{"compound": "ordered Mg0.2Cd0.8S0.4Se0.6", "space_group": "Cm, No. 8", "system": "Zn_Cd defect (site 2 of 4), substitution level 1/12", "method": "M06-2X", "theoretical widest gap near the Fermi level [eV]": 4.218, "theoretical gap between filled and empty levels [eV]": 4.218}
{"compound": "Ga4Au3AgO8", "space_group": "R-3m, No. 166", "method": "MACE-MPA-0 (machine-learned potential)", "volume [Å³ per atom]": 12.6}